DFT results

Co3Ni3Sn4TeS3 in Cm, -2.4% uniaxial strain along [010], other dimensions held by DFT (PBE) -> DOS within ~0.4 eV of E$_F$ 0.630 states/eV per atom, energy relative to the unstrained structure 4.456 meV/atom, uniaxial tensile stress (negative in compression) -3.791 GPa
CrO$_6$W in #139, at 7.5 GPa by DFT (PBEsol) (remark: doubtful) -> DOS within ~0.4 eV of E$_F$ 0.340 states/eV per atom